First-principles data

ordered Ge0.5Si0.5O2 (space group I-4, No. 82) by r²SCAN → lattice thermal conductivity in its best direction at 300 K by the Boltzmann equation in r2SCAN 13.50 W/(m K)
Na5AsSe4Br2 (space group Amm2) by r2SCAN+rVV10 → volume 27.9 Å³/atom
Sr3Ga2P4 (space group C2/c, No. 15) by r²SCAN → density 3.89 g/cm³, energy above competing phases -13 meV/atom, cohesive energy 3.79 eV/atom; vs expt.: density = 3.931 g/cm³ (monoclinic, single crystal, 200 K, X-ray density)
Ag2GaBSe4 (space group I-4, No. 82) by HSE06 → computed least direct gap 1.99 eV
HoRuSi (space group Pnma, No. 62) by r²SCAN → shear modulus 58 GPa, Young's modulus 154 GPa
PX-phase lead titanium oxide, carriers: holes by HSE06 with spin-orbit coupling where it matters, averaged at 300 K, over all directions → mean hole mass in HSE06 1.08 mₑ
spinel nickel germanate, temperature: 300, mass of: Ge, mass: 28.1 by Boltzmann equation in r2SCAN+U, with Ge's mass set to 28.1 (remark: without scattering by spins) → lattice thermal conductivity along b at 300 K by the Boltzmann equation in r2SCAN+U, with one element's mass changed 33.81 W/(m K), lattice thermal conductivity along c at 300 K by the Boltzmann equation in r2SCAN+U, with one element's mass changed 33.81 W/(m K)
Sc4BS3 (space group Cmmm, No. 65) by r²SCAN → volume 17.2 Å³/atom
(102)-oriented ordered Hf0.5Ti0.5O2 surface (space group P2_12_12, No. 18) by r²SCAN → surface energy 1.21 J/m2
V4O5F7 (space group P1, No. 1) by r2SCAN+U → density 3.51 g/cm³, energy above competing phases 3 meV/atom
LaIr2Zn2 (space group P4/mmm, No. 123) by r²SCAN → volume 18.9 Å³/atom
TiW7 (space group R-3m, No. 166) by optB86b-vdW → energy of formation -0.07 eV/atom
(101)-oriented Sc7Al3 surface (space group Immm, No. 71) by r²SCAN → surface energy 1.42 J/m2
(10-13)-oriented CdTa2N3 surface (space group P6_3/mcm, No. 193) by r²SCAN (remark: perhaps lowered by a distortion) → surface energy 0.71 J/m2
Ni2IO6 (space group Pnnm, No. 58) by r2SCAN+U, quasi-harmonic to first order → mean linear thermal expansion at 300 K by r2SCAN+U 9.8 10⁻⁶/K, mean linear thermal expansion from 300 to 1000 K by r2SCAN+U 12.0 10⁻⁶/K, mean Grüneisen parameter at 300 K by r2SCAN+U 1.06, thermal pressure coefficient at 300 K by r2SCAN+U 3.06 MPa/K
Sr2CuGa7 (space group P-4m2) by r²SCAN → resistivity at 300 K of a square wire 8 nm wide in r2SCAN, with any correction for spin-orbit coupling 40.2 μΩ cm, Drude lifetime of the electrons at 300 K in r2SCAN, with any correction for spin-orbit coupling 6.7 fs, phonon-limited resistivity at 77 K by Ziman's formula in r2SCAN, with any correction for spin-orbit coupling 6.54 μΩ cm, plasma energy in r2SCAN, with any correction for spin-orbit coupling 4.76 eV, rise of the phonon-limited resistivity with temperature at 300 K in r2SCAN, with any correction for spin-orbit coupling 0.347 % per K, ratio of the highest to the lowest resistivity by direction in r2SCAN, with any correction for spin-orbit coupling 2.85